Within HSEsol, the (111) face of Cs2ThCl6 in Fm-3m (film thickness 18.5 Å) is found to have a computed smallest direct gap of 6.545 eV.